Formula & Space group & Functional & Incompressibility [GPa] \\
\hline
AsGe$_2$Mg$_2$P$_3$ & C2 & DFT-PBEsol & 66 \\
La$_2$RuSe & P4/mmm & DFT-PBEsol & 75 \\
Nb2SeS3 & P-3m1 & rVV10 & 45 \\
InLu$_2$N$_4$Sc & P4/mmm & PET-MAD-S 1.6 (machine-learned potential) & 178 \\
Na$_4$SSe & P4/mmm & PET-OMAD-S (machine-learned potential) & 25 \\
CdNaP & P4/nmm & PET-OMAD-S (machine-learned potential) & 40 \\
CaLa$_3$Pd$_2$Zn$_4$ & C2 & DFT-PBEsol & 66 \\
BaS$_3$Sn & R$\bar{3}$c & DFT-PBEsol & 63 \\
PdZr$_3$ & Pm$\bar{3}$n & PET-OMat-S (machine-learned potential) & 104 \\
Pb6SSeTe4 & P3m1 & r2SCAN+rVV10 & 48 \\
AsIn$_4$PSb$_2$ & Cm & DFT-PBEsol & 50 \\
Cu$_4$HfSc & P4/mmm & PET-MAD-S 1.6 (machine-learned potential) & 117 \\
CoAlGe & P4/nmm & DFT-HSE06 & 129 \\
Hf$_3$N & P6$_3$22 & PET-OMat-S (machine-learned potential) & 140 \\
BrCd$_2$ClF$_4$Rb$_2$ & I4mm & DFT-PBEsol & 31 \\
C$_6$PbSi$_5$ & C222 & DFT-r2SCAN & 202 \\